Task: estimate the HSE06 result for a pair made of scandium substituting for hafnium and nitrogen substituting for oxygen in o-HfO2 (Pca21) (ground-state configuration in each charge state) (remark: the supercell may bias an open shell's anisotropy; not checked against measurements).
Answer: slope of the formation energy with tensile biaxial strain in the (001) plane (charge +1, Fermi level at the valence band top) -28 meV/% and slope of the formation energy with tensile strain under uniaxial stress along [100] (charge +1, Fermi level at the valence band top) 24 meV/%

Q: What does DD-r²SCAN give for a pair made of copper in an interstitial position and germanium substituting for silicon in alpha-quartz SiO2 (P3221) (ground-state configuration in each charge state) (remark: the supercell may bias an open shell's anisotropy; not checked against measurements)?
A: The slope of the formation energy with tensile biaxial strain in the (001) plane (charge +2, Fermi level at the valence band top) is -39 meV/%, the slope of the formation energy with tensile strain under uniaxial stress along [100] (charge +2, Fermi level at the valence band top, minimum over orientations) is -49 meV/% and the slope of the formation energy with tensile strain under uniaxial stress along [100] (charge +2, Fermi level at the valence band top, maximum over orientations) is 10 meV/%.

Task: estimate the HSE06 result for Ga on Zr's site next to Nb on Zr's site in monoclinic ZrO2 (P21/c) (in its lowest form at each charge) (remark: the pair may not be bound; the supercell may bias an open shell's anisotropy; not checked against measurements).
Answer: slope of the formation energy with tensile biaxial strain in the (001) plane (charge -2, Fermi level at the valence band top) 12 meV/% and slope of the formation energy with tensile strain under uniaxial stress along [100] (charge -2, Fermi level at the valence band top) -56 meV/%

Q: What does DD-r²SCAN give for a pair made of a germanium monovacancy and antimony substituting for germanium in tetragonal GeO2 (ground-state configuration in each charge state) (remark: the supercell may bias an open shell's anisotropy; not checked against measurements)?
A: The slope of the formation energy with tensile biaxial strain in the (001) plane (charge -2, Fermi level at the valence band top) is -362 meV/%, the slope of the formation energy with tensile strain under uniaxial stress along [100] (charge -2, Fermi level at the valence band top, minimum over orientations) is -107 meV/% and the slope of the formation energy with tensile strain under uniaxial stress along [100] (charge -2, Fermi level at the valence band top, maximum over orientations) is -82 meV/%.

Task: estimate the HSE06 result for Al on Si's site next to a vacancy of O in HfSiO4 (I41/amd) (in its lowest form at each charge) (remark: the supercell may bias an open shell's anisotropy; not checked against measurements).
Answer: slope of the formation energy with tensile biaxial strain in the (001) plane (charge 0) 7 meV/%, slope of the formation energy with tensile strain under uniaxial stress along [100] (charge 0, minimum over orientations) -4 meV/% and slope of the formation energy with tensile strain under uniaxial stress along [100] (charge 0, maximum over orientations) 10 meV/%

Task: estimate the r2SCAN result for Na on Ca's site next to Y on Ca's site in CaF2 (Fm-3m) (in its lowest form at each charge) (remark: the supercell may bias an open shell's anisotropy; not checked against measurements).
Answer: slope of the formation energy with tensile biaxial strain in the (001) plane (charge +1, Fermi level at the valence band top, minimum over orientations) -67 meV/%, slope of the formation energy with tensile biaxial strain in the (001) plane (charge +1, Fermi level at the valence band top, maximum over orientations) 13 meV/%, slope of the formation energy with tensile strain under uniaxial stress along [110] (charge +1, Fermi level at the valence band top, minimum over orientations) -22 meV/% and slope of the formation energy with tensile strain under uniaxial stress along [110] (charge +1, Fermi level at the valence band top, maximum over orientations) 3 meV/%

Task: estimate the r2SCAN result for C on O's site next to Y on Al's site in alpha-Al2O3 (R-3c) (in its lowest form at each charge) (remark: the supercell may bias an open shell's anisotropy; not checked against measurements).
Answer: slope of the formation energy with tensile biaxial strain in the (001) plane (charge -1, Fermi level at the valence band top) -678 meV/%, slope of the formation energy with tensile strain under uniaxial stress along [100] (charge -1, Fermi level at the valence band top, minimum over orientations) -253 meV/% and slope of the formation energy with tensile strain under uniaxial stress along [100] (charge -1, Fermi level at the valence band top, maximum over orientations) -228 meV/%

Task: estimate the HSEsol result for calcium substituting for tin in rutile SnO2 (P42/mnm) (ground-state configuration in each charge state) (remark: the supercell may bias an open shell's anisotropy; not checked against measurements).
Answer: slope of the formation energy with tensile biaxial strain in the (001) plane (charge 0) -202 meV/% and slope of the formation energy with tensile strain under uniaxial stress along [100] (charge 0) -40 meV/%

Q: What does HSEsol give for a pair made of germanium substituting for gallium and calcium substituting for gallium in beta-Ga2O3 (C2/m) (ground-state configuration in each charge state) (remark: the supercell may bias an open shell's anisotropy; not checked against measurements)?
A: The slope of the formation energy with tensile biaxial strain in the (001) plane (charge +1, Fermi level at the valence band top) is -182 meV/% and the slope of the formation energy with tensile strain under uniaxial stress along [100] (charge +1, Fermi level at the valence band top) is -30 meV/%.

Task: estimate the HSE06 result for silver substituting for indium in bixbyite In2O3 (Ia-3) (ground-state configuration in each charge state) (remark: the supercell may bias an open shell's anisotropy; not checked against measurements).
Answer: slope of the formation energy with tensile biaxial strain in the (001) plane (charge -1, Fermi level at the valence band top, minimum over orientations) -62 meV/%, slope of the formation energy with tensile biaxial strain in the (001) plane (charge -1, Fermi level at the valence band top, maximum over orientations) -28 meV/%, slope of the formation energy with tensile strain under uniaxial stress along [110] (charge -1, Fermi level at the valence band top, minimum over orientations) -30 meV/% and slope of the formation energy with tensile strain under uniaxial stress along [110] (charge -1, Fermi level at the valence band top, maximum over orientations) 12 meV/%

Q: What does DD-r²SCAN give for Ti on Mg's site next to interstitial H in MgO (Fm-3m) (in its lowest form at each charge) (remark: the supercell may bias an open shell's anisotropy; not checked against measurements)?
A: The slope of the formation energy with tensile biaxial strain in the (001) plane (charge -1, Fermi level at the valence band top) is -206 meV/%, the slope of the formation energy with tensile strain under uniaxial stress along [110] (charge -1, Fermi level at the valence band top, minimum over orientations) is -101 meV/% and the slope of the formation energy with tensile strain under uniaxial stress along [110] (charge -1, Fermi level at the valence band top, maximum over orientations) is -92 meV/%.

Q: What does HSE06 give for a pair made of an oxygen monovacancy and tungsten substituting for hafnium in ZrHfO4 (Pc) (atomically ordered alloy, global-minimum geometry for each charge state q) (remark: not checked against measurements)?
A: The slope of the formation energy with tensile biaxial strain in the (001) plane (charge +4, Fermi level at the valence band top) is -110 meV/% and the slope of the formation energy with tensile strain under uniaxial stress along [100] (charge +4, Fermi level at the valence band top) is -113 meV/%.